Computed values

At the PBEsol level, Ni2ZrSn (Fm-3m) (geometry optimized at the r²SCAN level) shows a ⟨v_F⟩ of 4.25 ×10⁵ m/s.
According to HSE06, interstitially incorporated C close to where the SiO2 film meets the 4H-SiC(11-20) substrate (0.8 Å into the amorphous SiO2 from interface 1, bonded to 1 C + 1 O at charge +2, bonded to 1 C + 1 O + 1 Si at charge 0) (remark: one site in one model) has a total spin magnetisation in charge state +2 of 0.00 Bohr magnetons, a shortest bond distance from the C atom, to a neighbouring O, charge state +2 of 1.131 Å and an IAO partial charge on C (charge state +2) of 0.56 e.
According to LAK on r2SCAN geometries, an O atom (bonded to 2 In and 1 Zn at 1.93 to 2.13 Å) in amorphous In-Ga-Zn oxide (In:Ga:Zn = 5:1:6) (defect-free, quenched sample 4) (remark: such values missed their lab check; a learned potential made the glass) has a ¹⁷O quadrupole coupling C_Q (eQV_zz/h) of 4.07 MHz.
At the optB88-vdW//rev-vdW-DF2 level, the Ta(C2H5)Cl4* + H* -> TaCl4* + C2H6* step on the Al-terminated Al3Ta(110) slab (remark: the same calculation in rev-vdW-DF2 missed its lab check; a lower minimum lies just before the saddle) shows an activation energy relative to the separately adsorbed reactants of 0.30 eV.